DFT results

We ran GGA-PBEsol on SnMg3SSe3 (Cm, No. 8) and found that its hole mass (harmonic mean over directions) is 0.458 m_e. We ran r2SCAN meta-GGA on GaInZnSe3Te (P1, No. 1) (ε_[100] = -2.4%, uniaxial) and found that its hole mass (harmonic mean over directions) is 0.310 m_e, its energy relative to the unstrained cell is 1.794 meV/atom and its uniaxial stress, positive in tension is -0.808 GPa. We ran AM05 on Zn3Al2S5Se (R3) and found that its hole mass (harmonic mean over directions) is 1.265 m_e. We ran rMS-RPBEl on Ag2Co2TiSe6 (P-31m) (remark: doubtful: the gap is so narrow that the bands may be inverted) and found that its hole mass (harmonic mean over directions) is 0.326 m_e. When TiCd6O8 (Fm-3m, No. 225) is calculated with GLLB-SC (remark: doubtful: the differences between the cells may be largely numerical noise or rounding), the hole mass (harmonic mean over directions) is 1.065 m_e. When 4H-GeC (ε_[0001] = -4.5%, uniaxial) is calculated with LMBJ, the hole mass (harmonic mean over directions) is 0.431 m_e. We ran PBEsol+D3 on N (P63/mmc) (+2% biaxial strain in the (0001) plane, other dimensions held) (remark: doubtful) and found that its hole mass (harmonic mean over directions) is 3.447 m_e. When NiPt2Zr3Si3 (P3m1, No. 156) is calculated with r2SCAN meta-GGA, the hole mass (harmonic mean over directions) is 0.615 m_e, the shear modulus (Hill average) is 73.62 GPa, the Young's modulus (Hill average) is 191.8 GPa, the elastic constant C11 is 260.5 GPa and the elastic constant C12 is 115.3 GPa. We ran r2SCAN meta-GGA on MgBa2As2 (Ibam, No. 72) and found that its hole mass (harmonic mean over directions) is 0.405 m_e. When Ba2Y2O5 (C2/m) is calculated with r2SCAN meta-GGA, the hole mass (harmonic mean over directions) is 1.378 m_e and the median energy of the optical transitions is 8.938 eV. We ran GGA-PBEsol on TiLiNaF6 (P312, No. 149) (remark: doubtful) and found that its hole mass (harmonic mean over directions) is 2.450 m_e. When Ge2N2O (Imm2, No. 44) (+1% (100) biaxial strain) is calculated with DFT-LDA, the hole mass (harmonic mean over directions) is 1.394 m_e, the energy relative to the unstrained cell is 1.588 meV/atom and the mean in-plane stress, positive in tension is 1.897 GPa. When In2MgSiN4 (I-42m, No. 121) (under biaxial strain of +2.4% in the (001) plane, other dimensions fixed) is calculated with LAK, the hole mass (harmonic mean over directions) is 0.936 m_e. When FeAg2GeSe4 (Pmn21, No. 31) is calculated with HSE06 hybrid DFT (remark: not the ground state), the hole mass (harmonic mean over directions) is 0.337 m_e and the largest spin moment on one atom is 3.579 μB. We ran r2SCAN meta-GGA on BeCs2Si (Cmcm, No. 63) and found that its hole mass (harmonic mean over directions) is 0.494 m_e. We ran r2SCAN meta-GGA on Mn2K2STeSe (Cm, No. 8) and found that its hole mass (harmonic mean over directions) is 0.518 m_e and its largest spin moment on one atom is 4.286 μB. We ran DFT-LDA on half-Heusler CoVGe (remark: doubtful) and found that its hole mass (harmonic mean over directions) is 0.689 m_e. We ran GGA-PBEsol on Y3O4At (P4/mmm, No. 123) and found that its hole mass (harmonic mean over directions) is 1.143 m_e and its median energy of the optical transitions is 6.679 eV. When α-Ga2O3 (-2.4% (10-10) biaxial strain) is calculated with GGA-PBEsol (remark: doubtful), the hole mass (harmonic mean over directions) is 1.436 m_e. We ran r2SCAN meta-GGA on Al5In2As4P3 (R3m, No. 160) (at 1 GPa) and found that its hole mass (harmonic mean over directions) is 0.313 m_e. When ordered Zr0.5Ti0.5O2 (Pmmm, No. 47) (ε_[010] = +1.2%, uniaxial) is calculated with GGA-PBEsol, the hole mass (harmonic mean over directions) is 2.409 m_e, the energy relative to the unstrained cell is 1.788 meV/atom and the uniaxial stress, positive in tension is 4.453 GPa. We ran r2SCAN+D3(BJ) on C18H14O2Se2 (P-1, No. 2) (+0.75% (010) biaxial strain) (remark: doubtful) and found that its hole mass (harmonic mean over directions) is 1.555 m_e. We ran rVV10 on InSe (C2/m, No. 12) (under biaxial strain of -1.5% in the (100) plane, other dimensions fixed) (remark: doubtful: it relaxed to a cell whose proportions differ from the given one's by over 8%) and found that its hole mass (harmonic mean over directions) is 0.240 m_e, its energy relative to the unstrained cell is 2.971 meV/atom and its mean in-plane stress, positive in tension is -1.179 GPa. Experiment gives unstrained InSe (hexagonal) a hole mass of 0.5 m_e (in the basal plane). When Cd3Be2SSe4 (I-4m2, No. 119) (+3% (001) biaxial strain) is calculated with r2SCAN meta-GGA, the hole mass (harmonic mean over directions) is 0.366 m_e, the energy relative to the unstrained cell is 8.513 meV/atom and the mean in-plane stress, positive in tension is 1.999 GPa.